{"compound": "AlN(10-10) with coadsorbed NH2 and H, one on each first-layer Al and N atom, respectively", "system": "surface N atom (bonded to 2 H and Al, and to Hf of the adsorbate; 0.1 Å above the adsorbate-free surface's top heavy atom; one of 2 alike) beside intact adsorbed HfCl4, adsorbate coverage of 1.08 per nm²", "method": "HSE06 ΔSCF on r2SCAN+rVV10 geometries", "remark": "its lab check passed, but had no case like this", "N 1s core-level binding energy (CLBE, from the surface's pre-adsorption vacuum level, aligned to one measured peak) [eV]": 402.71, "N 1s relative binding energy (substrate line set to zero) [eV]": 1.77}
{"compound": "F-terminated amorphous Al2O3 (7.2 F nm⁻²)", "system": "N atom (bonded to N and O) of intact adsorbed N2O, adsorbate coverage of 0.90 per nm²", "method": "PBEsol ΔSCF on r2SCAN+rVV10 geometries", "remark": "its lab check passed, but had no case like this; one small patch, and a learned potential made the glass; the surface is metastable, as it has a lower form; less sure, as electrons probably drifted into a level that the hole pulls down", "N 1s core-level binding energy (CLBE, from the surface's pre-adsorption vacuum level, aligned to one measured peak) [eV]": 412.56}
{"compound": "TiN(111), with a full layer of NH in the places of the next N", "system": "surface N atom (bonded to 3 Ti, and to Si of the adsorbate; 0.1 Å above the adsorbate-free surface's top heavy atom) beside the adsorbed product of the step N-H* + SiMe3(NMe2) → N-SiMe3* + HNMe2, coverage 1.08 per nm²", "method": "RPBE ΔSCF on r2SCAN+rVV10 geometries", "remark": "its lab check passed, but had no case like this; an idealized termination; the product may have lower forms", "binding energy E_b of the nitrogen 1s level with respect to the Fermi energy after calibration to one experimental line [eV]": 396.37, "N 1s relative binding energy (substrate line set to zero) [eV]": -0.85}
{"compound": "a-Al2O3-coated a-InGaZn4O7", "system": "added N atom (bonded to 1 H at 1.00 Å, 1 Ga at 1.88 Å, 1 Al at 1.90 Å and 1 Zn at 1.95 Å; 0.4 Å into the amorphous Al2O3 from the interface) at an O vacancy with added NH (charge 0; at the interface) in a stack", "method": "PBEsol ΔSCF on HSE06 geometries", "remark": "atoms' shifts narrowly missed their lab check; one small model of the interface; includes a wider rearrangement of the stack; atoms move off their sites", "binding energy (BE) of nitrogen 1s electrons referred to the top of the valence band of amorphous InGaZn4O7, calibrated using one measured line [eV]": 396.03}
{"compound": "monoclinic ZrO2(010) between TiN(001) electrodes", "system": "N atom (bonded to 5 Ti at 2.12 to 2.27 Å and 1 Zr at 2.27 Å; in the electrode's outer plane) in a stack", "method": "PBEsol ΔSCF on r2SCAN geometries", "remark": "atoms' shifts narrowly missed their lab check; one small model of the interface; the stack has a lower, rebuilt form; the stack's own moments are left out", "binding energy of the nitrogen 1s core level from the Fermi energy, calibrated using one experimental line [eV]": 397.23, "ΔBE (N 1s, vs. electrode-interior mean) [eV]": -0.03, "initial-state (IS) term of the N 1s core-level shift (CLS) with the mean line inside the electrode set to zero [eV]": -0.04, "core-hole screening contribution to the N 1s binding energy shift from the average line position inside the electrode [eV]": 0.01}
{"compound": "gaseous tetrakis(dimethylamido)zirconium (Zr(NMe2)4)", "system": "N atom (bonded to 2 C and Zr; one of 4 alike), single molecule in vacuum", "method": "PBEsol ΔSCF on r2SCAN+rVV10 geometries", "remark": "its lab check passed, but lacked some of these elements", "N 1s core-electron binding energy (CEBE) relative to vacuum after calibration to a single measured line [eV]": 403.01, "E_B(N 1s) − E_B(N 1s of N bonded to 3 H in gas-phase NH3) [eV]": -2.51}
{"compound": "pristine ruthenium (0001) substrate", "system": "N atom (bonded to 2 C and Mo, and to Ru of the surface; one of 3 alike) of intact adsorbed Mo(NMe2)4, adsorbate coverage of 0.99 per nm²", "method": "r2SCAN ΔSCF on r2SCAN+rVV10 geometries", "remark": "its lab check passed, but had no case like this", "binding energy E_b of the nitrogen 1s level with respect to the Fermi energy after calibration to one experimental line [eV]": 398.98}
{"compound": "a-HfO2-coated a-InGaZn4O7", "system": "added N atom (bonded to 1 Ga at 1.90 Å and 3 Zn at 1.92 to 2.04 Å; 1.5 Å into the amorphous InGaZn4O7 from the interface) at an O vacancy with 2 N in place of 2 O beside it (charge 0; 1.1 Å into the amorphous InGaZn4O7 from the interface) in a stack", "method": "r2SCAN ΔSCF on HSE06 geometries", "remark": "atoms' shifts narrowly missed their lab check; one small model of the interface; includes a wider rearrangement of the stack", "binding energy (BE) of nitrogen 1s electrons referred to the top of the valence band of amorphous InGaZn4O7, calibrated using one measured line [eV]": 394.71}